compound  space group  theory  formation energy [eV/atom]
Co2MnO4  Fd-3m  DFT (r2SCAN)  -1.57